First-principles data

1. wurtzite GaN [P6₃mc, No. 186], Tc replacing Ga, charge +1, spin 1/2, about Cs symmetry, nucleus: Ga with 4 N at 1.92 to 2.01 Å, 3.12 Å from the atom with the most spin: PBEsol on HSE06 geometries ⁶⁹Ga quadrupole coupling constant 22.7 MHz, Voronoi spin population of the atom 0.014 electrons
2. beta-gallia [C2/m, no. 12], C_O–Fe_Ga pair, charge +3, spin 2, on the Ga site with 6 O at a mean 2.00 Å and the O site with 3 Ga at a mean 1.87 Å, about Cs symmetry, nucleus: Ga with 3 O at 1.82 to 1.91 Å, 2.64 Å from the atom with the most spin, mean of 2 alike: r²SCAN on HSE06 geometries ⁶⁹Ga quadrupole coupling constant -23.9 MHz, Voronoi spin population of the atom 0.015 electrons
3. monoclinic zirconium oxide, Ga_Zr–V_O pair, charge -2, spin 1/2, on the O site with 3 Zr at a mean 2.09 Å, about C1 symmetry, nucleus: Ga with 2 O at 1.93 to 2.14 Å, part of the defect, 2.99 Å from the atom with the most spin: r²SCAN on HSE06 geometries ⁶⁹Ga quadrupole coupling constant -49.2 MHz, Voronoi spin population of the atom 0.063 electrons